First-principles data

B₂Ba₂MgO₆ [R-3m, #166]; hybrid DFT (HSE06); computed minimum direct band gap: 6.610 eV
spinel cadmium aluminum oxide [Fd-3m, #227], +4.5% shear deformation between [110] and [001]; DD-PBE0; computed minimum direct band gap: 5.401 eV
BC₃Zr₃ [P4/mmm, #123]; BLYP; formation energy from the elements: -0.86 eV atom⁻¹
ordered Hf₀.₅Zr₀.₅Ti₄Mn [P-1, #2]; hybrid DFT (HSE06); computed Eg: 0.00 eV